Au5Zn4Si (P4/mmm) | vdW-DF-cx | N(E) within ~0.2 eV of EF: 0.244 states/eV per atom
BaIrGe (P4/nmm) | SCAN | N(E) within ~0.2 eV of EF: 0.617 states/eV per atom